Calculated properties

When Cl on O's site in monoclinic ZrO2 in P21/c (charge -1, at a 3-fold site of O, C1 symmetry) is calculated with r2SCAN meta-GGA, the average Cl–Zr bond length over 2 bonds to the defect Cl is 2.443 Å and the net spin magnetic moment is 0 μ_B.